First-principles data

(100)-oriented AlGa2Fe6 surface (No. 12), slab thickness = 5.9 Å by SevenNet-l3i5 (machine-learned potential) => surface energy per unit area 1.93 J/m2
(010)-oriented KRbS surface (No. 62), slab thickness = 9.9 Å by r²SCAN => surface energy per unit area 0.32 J/m2
(110)-oriented IrFr3F6 surface (No. 225), slab thickness = 6.8 Å by HSE (remark: doubtful: the cells may differ in a second way, such as a distortion that only some of them made, so their differences needn't come from the stated change) => surface energy per unit area 0.16 J/m2
(110)-oriented InTa3 surface (No. 123), slab thickness = 12.1 Å by SG4 => surface energy per unit area 2.21 J/m2
(101)-oriented CoW2 surface (No. 140), slab thickness = 7.4 Å by SevenNet-l3i5 (machine-learned potential) => surface energy per unit area 3.77 J/m2
(11-20)-oriented AuNb4SiC2 surface (No. 187), slab thickness = 7.9 Å by MACE-MPA-0 (machine-learned potential) => surface energy per unit area 2.06 J/m2
(110)-oriented SnAuCu surface (No. 216), slab thickness = 10.7 Å by HSE (remark: doubtful: it includes the strain energy of another functional's geometry) => surface energy per unit area 0.77 J/m2
(110)-oriented Pd3Fr2Te4 surface (No. 69), slab thickness = 11.9 Å by PET-MAD-S 1.6 (machine-learned potential) => surface energy per unit area 0.52 J/m2
KBH4 (P42/nmc), (100) surface, 7.0 Å film by SG4 => surface energy per unit area 0.20 J/m2
(100)-oriented BiIn3Te4 surface (No. 139), slab thickness = 15.6 Å by HISS (remark: doubtful: it includes the strain energy of another functional's geometry) => surface energy per unit area 0.24 J/m2
(010)-oriented Al6Cu5Rh surface (No. 65), slab thickness = 18.9 Å by PET-OMat-S (machine-learned potential) => surface energy per unit area 1.00 J/m2
MnNi2 (I41/amd), (001) surface, 5.4 Å film by r²SCAN (remark: doubtful: it includes the strain energy of another functional's geometry) => surface energy per unit area 2.12 J/m2
(0001)-oriented Zn2Au2Pd surface (No. 166), slab thickness = 9.5 Å by MS0 (remark: doubtful: it includes the strain energy of another functional's geometry) => surface energy per unit area 1.00 J/m2
(100)-oriented CoIrTiGe surface (No. 119), slab thickness = 3.8 Å by GGA-PBEsol => surface energy per unit area 2.14 J/m2
(110)-oriented Zn2Ag8Sc surface (No. 12), slab thickness = 4.0 Å by r²SCAN => surface energy per unit area 1.16 J/m2
(110)-oriented Rh4Sc surface (No. 87), slab thickness = 8.6 Å by HSE (remark: doubtful: it includes the strain energy of another functional's geometry) => surface energy per unit area 2.61 J/m2
(100)-oriented MgH2OCl2 surface (No. 62), slab thickness = 8.8 Å by HSE => surface energy per unit area 0.20 J/m2
(11-20)-oriented In3Se surface (No. 166), slab thickness = 9.8 Å by vdW-DF3-opt1 (remark: doubtful: it includes the strain energy of another functional's geometry) => surface energy per unit area 0.48 J/m2
Y3GaSi3 (Imm2), (100) surface, 9.7 Å film by GGA-PBEsol => surface energy per unit area 1.37 J/m2
KNaMoO2F4 (P4/nmm), (100) surface, 9.0 Å film by HISS (remark: doubtful: it includes the strain energy of another functional's geometry) => surface energy per unit area 0.20 J/m2
(010)-oriented Zn3Mg2S4Se surface (No. 8), slab thickness = 3.9 Å by HSE => surface energy per unit area 0.40 J/m2
(100)-oriented Al2SSe2 surface (No. 44), slab thickness = 11.4 Å by r²SCAN => surface energy per unit area 0.49 J/m2
(010)-oriented Co5Fe surface (No. 65), slab thickness = 21.0 Å by HISS (remark: doubtful: it includes the strain energy of another functional's geometry) => surface energy per unit area 1.51 J/m2
(100)-oriented Na2CN2 surface (No. 12), slab thickness = 14.2 Å by GGA-PBEsol => surface energy per unit area 0.60 J/m2
(100)-oriented Nb2CuO6 surface (No. 2), slab thickness = 14.6 Å by r²SCAN (remark: not the ground state) => surface energy per unit area 0.83 J/m2
(110)-oriented AlCuRhHf surface (No. 216), slab thickness = 8.8 Å by MACE-MPA-0 (machine-learned potential) => surface energy per unit area 1.56 J/m2
(110)-oriented CoTe2 surface (No. 12), slab thickness = 10.0 Å by GGA-PBEsol => surface energy per unit area 0.91 J/m2
(110)-oriented Al3Ti2 surface (No. 83), slab thickness = 8.9 Å by EAM (force field) => surface energy per unit area 1.50 J/m2
(100)-oriented AlZn2BaGe surface (No. 107), slab thickness = 11.1 Å by LDA (remark: doubtful: it includes the strain energy of another functional's geometry) => surface energy per unit area 1.11 J/m2
(110)-oriented AlAg2 surface (No. 15), slab thickness = 8.2 Å by HSE (remark: doubtful: it includes the strain energy of another functional's geometry) => surface energy per unit area 1.07 J/m2
(10-11)-oriented Co6ZrSi6 surface (No. 191), slab thickness = 7.3 Å by MACE-MPA-0 (machine-learned potential) => surface energy per unit area 2.02 J/m2
(001)-oriented CuNi4Se8 surface (No. 216), slab thickness = 9.9 Å by HSE (remark: doubtful: it includes the strain energy of another functional's geometry) => surface energy per unit area 0.29 J/m2